Within r2SCAN+rVV10, AgCu2SbSe4 in I-42m is found to have a Debye-averaged speed of sound of 1.91 km/s, a maximum speed of sound in any direction of 4.03 km/s, a minimum acoustic velocity v_min over all propagation directions of 1.30 km/s, an acoustic impedance Z (polycrystal) of 22.4 MRayl and an amorphous limit of the lattice thermal conductivity at 300 K from the Cahill model of 0.47 W m-1 K-1.

Within r2SCAN+rVV10, sodium tetratitanate in P-3c1 is found to have a Debye-averaged speed of sound of 4.19 km/s, a maximum speed of sound in any direction of 8.04 km/s, a minimum acoustic velocity v_min over all propagation directions of 3.34 km/s, an acoustic impedance Z (polycrystal) of 26.6 MRayl and an amorphous limit of the lattice thermal conductivity at 300 K from the Cahill model of 1.29 W m-1 K-1.

AuCa2Cu6O24Pt7 in P-1 was studied in r2SCAN+U, where its Debye-averaged speed of sound equals 3.23 km/s, its maximum speed of sound in any direction equals 6.39 km/s, its minimum acoustic velocity v_min over all propagation directions equals 2.52 km/s, its acoustic impedance Z (polycrystal) equals 54.7 MRayl and its amorphous limit of the lattice thermal conductivity at 300 K from the Cahill model equals 1.14 W m-1 K-1.